{"compound": "Im-3m W(110) on R-3m SrCN2(01-12)", "method": "r2SCAN+rVV10 with HSE06 band edges", "remark": "this method failed a lab check: a barrier's change between two metals on one substrate", "electron barrier [eV]": 1.51, "hole barrier [eV]": 2.90}